HSE run on K3Nb3O6(BO3)2 (No. 189) finished: calculated least direct gap = 3.56 eV, calculated band gap with spin-orbit coupling = 3.46 eV
r²SCAN run on Ca7Mg3 (No. 12) finished: mean Bader basin volume (Ca) = 21.6 Å³, mean Bader basin volume (Mg) = 65.9 Å³
r²SCAN run on YbNb3O6 (No. 182) finished: calculated band gap with spin-orbit coupling = 0.00 eV
r²SCAN run on Mg3Zr5 (No. 25) finished: nearest neighbours (Mg–Mg) = 3.13 Å, nearest neighbours (Zr–Zr) = 3.13 Å